First-principles data

Cl/GaN(10-10) with 6.1 Cl atoms nm⁻² adsorbed on the originally clean surface, reaction 1/2 Cl2(g) → Cl(surface), simulation cell with a 0.99 nm² cross-section parallel to the surface | RPBE//r2SCAN+rVV10 (remark: not checked against measurements; a rebuilt layer, which a real surface needn't reach) | average reaction energy from zero to this coverage -1.18 eV | mean ΔE_rxn from 4.1 nm⁻² up to this coverage -1.36 eV
rearranged model of F-containing a-Al2O3 with O replaced at an areal density of 5.4 nm⁻² by 2 F per O, reaction O(surface) + 2 HF(g) → 2 F(surface) + H2O(g), simulation cell with a 1.11 nm² cross-section parallel to the surface | rev-vdW-DF2//r2SCAN+rVV10 (remark: not checked against measurements; a rebuilt layer, which a real surface needn't reach; one patch of a glass that a learned potential made) | mean ΔE_rxn from 3.6 nm⁻² up to this coverage -1.57 eV